DFT results

| Formula | Functional | Energy relative to the starting structure [eV] |
|---|---|---|
| Si: the Si(001) surface with 1 B, 1 P, 1 Si and 1 H added, structure ab4b00 | DFT-r2SCAN | -2.92 |